{"compound": "Sr2Au4AgSn3", "space_group": "P-4m2", "system": "neutral Sr_Sn center (5-fold site), simulation box of 30 atoms", "method": "hybrid DFT (HSE06)", "electronic DOS in a window of about ±0.4 eV centered on the Fermi energy [states/eV per atom]": 0.304}
{"compound": "Fr2WOCl5", "space_group": "I4mm", "system": "F_O center, substitution level 1/4", "method": "DFT (r2SCAN)", "electronic DOS in a window of about ±0.4 eV centered on the Fermi energy [states/eV per atom]": 0.439}
{"compound": "ScZr2InN", "space_group": "P4/mmm", "method": "hybrid DFT (HSE06)", "electronic DOS in a window of about ±0.4 eV centered on the Fermi energy [states/eV per atom]": 0.514}
{"compound": "Ca3PdGe3", "space_group": "Cmcm", "system": "neutral Ge interstitial, 28-atom cell", "method": "DFT-PBEsol", "electronic DOS in a window of about ±0.4 eV centered on the Fermi energy [states/eV per atom]": 0.400}